Calculations on an atomically thin sheet of HgCa₂I₄ [R3̄m, no. 166] (number of layers: 2) with rVV10 yield a computed smallest valence-to-conduction band gap at the same k-point of 3.175 eV.
Calculations on K2NaSbO4 [I-4] with HISS+SOC yield a computed smallest valence-to-conduction band gap at the same k-point of 5.394 eV.
With HSE06, we obtain for the (010) face of Al₃InP₄ [Cm, no. 8] (9.8 Å thick film) a computed smallest valence-to-conduction band gap at the same k-point of 2.646 eV.
With r2SCAN+D3(BJ), we obtain for the (110) face of BeMgSe₂ [I4̄2d, no. 122] (10.0 Å thick film) a computed smallest valence-to-conduction band gap at the same k-point of 3.413 eV.
Calculations on the (100) face of Al₅P₂Sb₃ [Imm2, no. 44] (8.3 Å thick film) with sX-LDA yield a computed smallest valence-to-conduction band gap at the same k-point of 1.377 eV.
With HSE06, we obtain for the (112̄0) face of Al₅P₃AsSb [R3m, no. 160] (4.0 Å thick film) a computed smallest valence-to-conduction band gap at the same k-point of 2.609 eV.
Calculations on Al₂InNP₂ [I4̄m2, no. 119] with PBEsol yield a computed smallest valence-to-conduction band gap at the same k-point of 0.316 eV.
Calculations on an atomically thin sheet of Bi₅SbS₃Te₆ [Cm, no. 8] (number of layers: 2) with HSE06+D3(BJ) yield a computed smallest valence-to-conduction band gap at the same k-point of 0.734 eV and a harmonic average of the effective mass of holes over crystal directions of 0.806 m₀.
Calculations on a sheet of WMoS3Se [Pmc21] (3 layers) with HSE06+D3 yield a computed smallest valence-to-conduction band gap at the same k-point of 1.528 eV.
With HISS, we obtain for AgCsTeCl₆ [P312, no. 149] a computed smallest valence-to-conduction band gap at the same k-point of 4.161 eV.
With r2SCAN, we obtain for the (110) face of AcOH [F4̄3m, no. 216] (8.3 Å thick film) a computed smallest valence-to-conduction band gap at the same k-point of 3.694 eV.
With N12, we obtain for a slab cut parallel to the (100) plane of ScNaK₂F₆ (~12 Å thick, outermost F replaced by Br) a computed smallest valence-to-conduction band gap at the same k-point of 3.429 eV.
With SCAN+rVV10, we obtain for RaTe [Fm3̄m, no. 225] a computed smallest valence-to-conduction band gap at the same k-point of 2.363 eV.
With HISS, we obtain for the (001) surface of Ti2GeO6 [P42/mnm] (13.2 Å film) a computed smallest valence-to-conduction band gap at the same k-point of 3.855 eV.
Calculations on AlHgSCl [P3m1, no. 156] with HISS+SOC yield a computed smallest valence-to-conduction band gap at the same k-point of 2.614 eV and a harmonic average of the effective mass of holes over crystal directions of 0.554 m₀.
Calculations on the (110) surface of BaCa3Ge2 [Pmc21] (8.6 Å film) with HSE06 yield a computed smallest valence-to-conduction band gap at the same k-point of 0.474 eV.